Compound; System; Theory; Remark; Attacked silicon to leaving silicon distance [angstrom]; r(Si_attacked–S_molecule) [angstrom]; r(S_mol···H_transferred) [angstrom]; Leaving Si–transferred H separation [angstrom]
hydrogenated amorphous SiC with 42 atomic percent hydrogen (simulated as Si₄₀C₄₄H₆₀); reaction Si-Si + H2S → Si-SH + H-Si of one molecule with one Si-Si bond, at one 2.39 Å bond picked as typical, with the attacked Si bonded to 1 H, 2 C and 1 Si, and the leaving Si to 2 C and 2 Si at angles of 95°, 115° and 130° to the bond, with the molecule beside it, before it reacts; r²SCAN+rVV10; the glass is a bond-switching model; 2.38; 4.52; 1.35; 5.37